Q: What does r2SCAN give for Sc2SiSe [P4/mmm]?
A: The Vzz(Si) is -0.60 ×10²¹ V/m², the electric field gradient asymmetry η at the silicon nucleus is 0.00, the Vzz(Se) is -3.27 ×10²¹ V/m² and the electric field gradient asymmetry η at the selenium nucleus is 0.00.

Q: What does r2SCAN give for MnRh5Se8 [No. 216]?
A: The Vzz(Mn) is 0.00 ×10²¹ V/m².

Q: What does r²SCAN+rVV10 give for Ra2Sr2Sb2O [No. 139]?
A: The Vzz(Ra) is 0.184 ×10²¹ V/m², the electric field gradient asymmetry η at the radium nucleus is 0.00, the Vzz(Sr) is -8.84 ×10²¹ V/m², the electric field gradient asymmetry η at the strontium nucleus is 0.01, the Sr quadrupolar coupling constant CQ (absolute value) is 65.2 MHz and the maximum strontium nuclear quadrupole resonance (NQR) frequency is 10.9 MHz.

Task: estimate the r2SCAN result for weberite-type La3TaO7 [No. 63].
Answer: Vzz(Ta) 12.6 ×10²¹ V/m², electric field gradient asymmetry η at the tantalum nucleus 0.54, Ta quadrupolar coupling constant CQ (absolute value) 967 MHz and maximum tantalum nuclear quadrupole resonance (NQR) frequency 201 MHz

Task: estimate the r2SCAN result for Sc3ZrIn [No. 12].
Answer: Vzz(Zr) -7.78 ×10²¹ V/m², electric field gradient asymmetry η at the zirconium nucleus 0.27, Zr quadrupolar coupling constant CQ (absolute value) 33.1 MHz, maximum zirconium nuclear quadrupole resonance (NQR) frequency 9.79 MHz, Vzz(In) 9.96 ×10²¹ V/m² and electric field gradient asymmetry η at the indium nucleus 0.48

Task: estimate the r²SCAN+rVV10 result for TlCl4 [No. 12].
Answer: Vzz(Tl) 1.65 ×10²¹ V/m² and electric field gradient asymmetry η at the thallium nucleus 0.43

Task: estimate the r2SCAN result for W2Ni5Pt5 [No. 12].
Answer: Vzz(W) 6.09 ×10²¹ V/m² and electric field gradient asymmetry η at the tungsten nucleus 0.77

Task: estimate the r2SCAN result for CaRh2B2N [No. 139].
Answer: Vzz(B) -1.25 ×10²¹ V/m², electric field gradient asymmetry η at the boron nucleus 0.00, B quadrupolar coupling constant CQ (absolute value) 1.23 MHz, maximum boron nuclear quadrupole resonance (NQR) frequency 0.613 MHz, Vzz(N) 0.09 ×10²¹ V/m² and electric field gradient asymmetry η at the nitrogen nucleus 0.00